First-principles data

Within r2SCAN, Pt3PdCa2Sb4 in P-4m2 is found to have an absorption of a small sphere in water (400 to 700 nm) of 24 μm²/μm³ and an absorption of a small sphere in water (700 to 1350 nm) of 6.3 μm²/μm³.